Simulation summary

| Formula | Space group | Method | Result |
|---|---|---|---|
| NpBaK2S4 | P2/m, #10 | r2SCAN+rVV10 | nearest neighbours (Np–S) 2.67 Å; nearest neighbours (Ba–S) 3.07 Å; nearest neighbours (K–S) 3.12 Å |
| TiVInC | P63mc | r2SCAN | nearest neighbours (V–C) 2.05 Å; nearest neighbours (Ti–C) 2.10 Å; nearest neighbours (V–In) 2.92 Å |